According to r2SCAN with semicore states, an O atom (bonded to 2 In and 2 Ga at 1.88 to 2.47 Å) in amorphous multicomponent oxide with In, Ga and Zn cations in a mole ratio of 2:1:1 (defect-free, quenched sample 3) (remark: such values missed their lab check; a learned potential made the glass) has a C_Q (e²qQ/h) of ¹⁷O of -2.54 MHz.

According to r²SCAN, an O atom (bonded to 3 In and 1 Zn; 3.67 Å from the defect) at interstitial H (charge -1; as H on metal; nearest metals Zn at 1.7 Å, In at 1.9 Å, Zn at 2.9 Å, In at 2.9 Å and In at 3.4 Å) in a-InGaZnO4 (low density, 5.53 g/cc) (remark: such values missed their lab check; a learned potential made the glass; usually not the lowest form at this charge) has a C_Q (e²qQ/h) of ¹⁷O of -2.10 MHz and an EFG tensor asymmetry of 0.54.

At the LAK on r2SCAN geometries level, an O atom (bonded to 1 Ga and 3 Zn at 1.87 to 2.13 Å) in amorphous multicomponent oxide with In, Ga and Zn cations in a mole ratio of 1:3:6 (defect-free, quenched sample 4) (remark: such values missed their lab check; a learned potential made the glass) shows a C_Q (e²qQ/h) of ¹⁷O of -0.60 MHz.

At the HSE06 on r2SCAN geometries level, an O atom (bonded to 1 In, 2 Ga and 1 Zn; 2.98 Å from the defect) at an O vacancy holding one H (charge -1; as H on metal; the missing O was bonded to 2 In and 1 Ga; nearest metals Ga at 1.7 Å, In at 2.1 Å, Zn at 2.7 Å, In at 3.4 Å and Zn at 3.5 Å) in amorphous In-Ga-Zn oxide (In:Ga:Zn = 4:2:3) (remark: such values missed their lab check; a learned potential made the glass; it may ionize in a larger cell; metals trap two of the electrons, and in HSE06 such forms are almost never as stable as charge +1; includes a lasting rearrangement of the glass) shows a C_Q (e²qQ/h) of ¹⁷O of -2.16 MHz.

At the HSE06 on r2SCAN geometries level, an O atom (bonded to 1 In, 2 Ga and 1 Zn; to 1 In and 2 Ga without the defect; 2.99 Å from the defect) at an O vacancy holding one H (charge -1; as H on metal; the missing O was bonded to 2 In and 1 Zn; nearest metals In at 2.0 Å, Zn at 2.3 Å, In at 2.5 Å, Ga at 2.8 Å and Ga at 3.4 Å) in amorphous multicomponent oxide with In, Ga and Zn cations in a mole ratio of 3:2:1 (remark: such values missed their lab check; a learned potential made the glass; it may ionize in a larger cell; metals trap two of the electrons, and in HSE06 such forms are almost never as stable as charge +1) shows a C_Q (e²qQ/h) of ¹⁷O of 2.51 MHz.

At the LAK on r2SCAN geometries level, an O atom (bonded to 3 Ga; 3.10 Å from the defect) at an O vacancy holding two H (charge 0; as two H on metals; the missing O was bonded to 3 Ga; nearest metals Ga at 1.6 Å, Ga at 2.0 Å, Ga at 2.1 Å, Ga at 3.5 Å and Ga at 3.5 Å) in amorphous Ga-Zn oxide (Ga:Zn = 5:1) (remark: such values missed their lab check; a learned potential made the glass) shows a C_Q (e²qQ/h) of ¹⁷O of 4.02 MHz.

At the HSE06 on r2SCAN geometries level, an O atom (bonded to 4 In; 2.98 Å from the defect) (the lower in coupling of 2 such) at an O vacancy holding one H (charge +1; as H on metal; the missing O was bonded to 3 In; nearest metals In at 2.3 Å, In at 2.7 Å, In at 2.8 Å, In at 2.8 Å and In at 3.6 Å) in amorphous In2O3 (a-In2O3) (remark: such values missed their lab check; a learned potential made the glass) shows a C_Q (e²qQ/h) of ¹⁷O of 2.39 MHz.

At the LAK on r2SCAN geometries level, an O atom (bonded to 2 In and 1 Ga at 1.81 to 2.18 Å) in amorphous In-Ga-O with In:Ga = 1:2 (defect-free, quenched sample 2) (remark: such values missed their lab check; a learned potential made the glass) shows a C_Q (e²qQ/h) of ¹⁷O of 4.80 MHz.

At the HSE06 on r2SCAN geometries level, an O atom (bonded to 1 Ga and 3 Zn at 1.84 to 2.03 Å) in amorphous Ga-Zn-O with Ga:Zn = 1:1 (defect-free, quenched sample 1) (remark: such values missed their lab check; a learned potential made the glass) shows a C_Q (e²qQ/h) of ¹⁷O of 1.89 MHz.

According to HSE06 on r2SCAN geometries, an O atom (bonded to 1 In and 2 Zn; 3.74 Å from the defect) at interstitial H (charge -1; as a hydroxyl; nearest metals Zn at 2.5 Å, Zn at 2.5 Å, In at 2.5 Å, Zn at 2.6 Å and Zn at 2.8 Å) in amorphous In-Zn-O with In:Zn = 1:2 (remark: such values missed their lab check; a learned potential made the glass; metals trap two of the electrons, and in HSE06 such forms are almost never as stable as charge +1) has a C_Q (e²qQ/h) of ¹⁷O of 3.70 MHz.

At the HSE06 on r2SCAN geometries level, an O atom (bonded to 2 In, 1 Ga and 1 Zn at 1.89 to 2.18 Å) in amorphous multicomponent oxide with In, Ga and Zn cations in a mole ratio of 2:1:2 (defect-free, quenched sample 1) (remark: such values missed their lab check; a learned potential made the glass) shows a C_Q (e²qQ/h) of ¹⁷O of -1.52 MHz.

According to LAK on r2SCAN geometries, an O atom (bonded to 1 Ga and 3 Zn; 3.34 Å from the defect) at interstitial H (charge +1; as a hydroxyl; nearest metals Zn at 2.2 Å, Zn at 2.4 Å, Zn at 2.5 Å, Ga at 2.5 Å and In at 2.7 Å) in amorphous multicomponent oxide with In, Ga and Zn cations in a mole ratio of 1:1:2 (remark: such values missed their lab check; a learned potential made the glass) has a C_Q (e²qQ/h) of ¹⁷O of -0.82 MHz.